First-principles data

molybdenum (211) surface, bare before adsorption, with 16.5 × 10¹⁴ S atoms/cm² adsorbed, 0.97 nm² supercell by r2SCAN+rVV10 (remark: a rebuilt layer, which a real surface needn't reach; r2SCAN+rVV10's magnetism here may be an artefact; this method missed its lab check on level shifts) → work function 5.28 eV, change in work function from the unmodified surface 1.08 eV